With PBEsol+U, we obtain for Na3MnO4 (space group I-42m, tetragonal) a magnetic moment per atom of 0.25 μ_B/atom.
With B3PW91, we obtain for CuP2MoSe6 (space group C2) a magnetic moment per atom of 0.30 μ_B/atom.
Calculations on LaFe2Zn2C (space group P4/mmm) (on the lattice of LaRu2Zn2C) with PBEsol yield a magnetic moment per atom of 0.54 μ_B/atom.
With HSE06, we obtain for LaEuAg2Cu2Ge4 (space group C222) (on the lattice of SrEuAg2Cu2Ge4) a magnetic moment per atom of 0.70 μ_B/atom.
Calculations on Eu2BiSb2 (space group Immm) (+2% uniaxial strain along [010], other dimensions held) with r2SCAN yield a magnetic moment per atom of 2.72 μ_B/atom.
With HSE06, we obtain for Ca2Co2Cu (space group Immm, orthorhombic) a magnetic moment per atom of 0.65 μ_B/atom.
With rMS-RPBEl, we obtain for Fe4SnC2Se (space group P-6m2, hexagonal) (on the lattice of V4SnC2Se) a magnetic moment per atom of 0.69 μ_B/atom.
With r2SCAN, we obtain for Sr8Ir4Fe3Co (space group R3m) a magnetic moment per atom of 0.69 μ_B/atom.
With BLYP, we obtain for PtNi7 (space group P-6m2) a magnetic moment per atom of 0.58 μ_B/atom.
With optPBE-vdW, we obtain for Mn2Co3Al (space group Cmmm, orthorhombic) a magnetic moment per atom of 1.34 μ_B/atom.
Calculations on IrRhNiAg (space group Cmm2, orthorhombic) with r2SCAN yield a magnetic moment per atom of 0.52 μ_B/atom.
Calculations on BaCrS2 (space group P4/nmm, tetragonal) (spins parallel) with WC yield a magnetic moment per atom of 0.99 μ_B/atom.
Calculations on Mn2FeCoC4 (space group I-4, tetragonal) (-1.2% uniaxial strain along [001]) with r2SCAN yield a magnetic moment per atom of 0.34 μ_B/atom.
With HSE06, we obtain for NiCo6Ag (space group P4/mmm) (at 3 GPa) (remark: doubtful: the cell isn't fully relaxed) a magnetic moment per atom of 1.58 μ_B/atom.
With r2SCAN, we obtain for ScCr2AlO6 (space group R3, rhombohedral) (+1.6% uniaxial strain along [0001]) a magnetic moment per atom of 0.60 μ_B/atom.
Calculations on Co4Pd5Ni (space group P2/m, monoclinic) with r2SCAN yield a magnetic moment per atom of 1.06 μ_B/atom.